compound  space group  case  functional  net magnetic moment μ [μ_B/atom]
HfZrCrN3  P3m1  -  WC  0.0
NiCO3  R-3c  -1% uniaxial strain along [11-20]  LDA+U  0.0